Computed values

r2SCAN+rVV10 gives H2 adsorbed on amorphous Si3N4 with 4.3 NH2 and 4.3 NH per nm², carrying the product of N-H* + Ru(cymene)(chd) → N-Ru(cymene)(chd·H)* (1.16 nm² cell) (remark: one patch of a glass that a learned potential made; the reference surface relaxed to a lower form; the slab has a lower form) a closest H···N contact, H of the molecule to N of the surface of 2.53 Å and a sum of the Bader net atomic charges over the adsorbed molecule of -0.01 e.